Computed values

r²SCAN+rVV10 predicts that a Br atom (no bond to the surface; accepting 3 H bonds from N) of reacted HBr (split into Br (with no bond to the surface) and H (on N)) on β-Si3N4(0001) with 6.0 Si-H and 6.0 NH per nm² (coverage 0.67 × 10¹⁴ cm⁻²) (remark: other products may be lower) has a length of the shortest hydrogen bond accepted from N (H to acceptor) of 2.13 Å and a height relative to the topmost heavy atom of the surface before adsorption of 2.1 Å.